With GGA-PBEsol, we obtain for the (010) surface of AgTlTe [Pnma] (9.7 Å film) an electron affinity of 3.66 eV. With PBE+D3, we obtain for an isolated sheet of antimony trisulfide [C2/m] (2 layers) an ionization potential of 5.71 eV. With GGA-PBEsol, we obtain for the aluminum indium nitride AlIn₃N₄ [P4̄3m] a volume of 14.1 Å³/atom. With PET-OMAD-S (machine-learned potential), we obtain for the B2 rubidium bromide(110) surface (8.6 Å film) a surface energy of 0.16 J/m2. Calculations on the WSiC₂(112̄0) surface [R3m] (4.7 Å film) with GGA-PBE yield a mean distance to the nearest neighbour of 1.876 Å, a distance between the film's outermost nuclei of 3.287 Å and a shortest distance between two atoms of 1.808 Å. Calculations on the zinc-blende aluminum nitride(110) surface (14.0 Å film) with WC yield an electron affinity of 3.01 eV. When AlN (phase not stated) is measured, the electron affinity is 1.9 eV (clean surface, approximate). Calculations on MgZnHg2Te4 [I-4] with PBE0@PBE yield a calculated band gap of 1.91 eV. Calculations on zinc-blende gallium nitride with PBE0@PBE yield a calculated smallest direct gap of 3.668 eV. In the lab, it shows a band gap of 3.3 eV (zincblende, 0 K, direct). With GGA-PBEsol, we obtain for the SiSn(100) surface [Ama2] (8.4 Å film, hydrogen-capped) a calculated band gap of 0.99 eV. Calculations on an isolated sheet of tungsten vanadium sulfide WVS₄ [C2/m] (1 layer) with optB88-vdW (remark: doubtful: it includes the strain energy of another functional's geometry) yield a formation energy of -1.00 eV/atom. With GGA-PBEsol, we obtain for Al₃Ga₄InSbAs₇ [Pm] a formation energy of -0.29 eV/atom. With PBE0, we obtain for a Ta_{Ti} center (site 1 of 2) in TiSiC₂ [P3m1] (1 in 8) a calculated gap between filled and empty levels of 0.000 eV. Calculations on the (100) surface of PtNiGeSi [Pmn21] (7.1 Å film) with GGA-PBE yield a density of states at the Fermi level of 0.380 states/eV per atom. With MACE-MPA-0+D3(BJ) (machine-learned potential), we obtain for ZrHfBr₆Cl₂ [P1] a shear modulus (Hill average) of 7.34 GPa, a Young's modulus (Hill average) of 18.34 GPa, a highest zone-centre vibration of the computed cell of 358.7 cm⁻¹, an energy of mixing from HfZrCl8 and HfZrBr8 in the P2 structure of -1.670 meV/atom and a Poisson's ratio (Hill average) of 0.250. Calculations on InGaBP3 [P3m1] with GGA-PBEsol yield a calculated smallest direct gap of 0.208 eV. Calculations on a (100)-oriented surface of tin silicide SnSi₃ [P2/m] (11.4 Å film, hydrogen-capped) with SCAN (remark: doubtful: it includes the strain energy of another functional's geometry) yield a surface energy relative to the bulk and H2 molecules of 0.202 J/m².